Simulation summary

* ZrTa3Si2 (space group Fmm2): SOGGA11 volume 17 Å³/atom